DFT results

According to DFT-LDA, the (001) surface of ZrTi2N3 (Immm) (13.8 Å film) has an electron work function of 3.68 eV.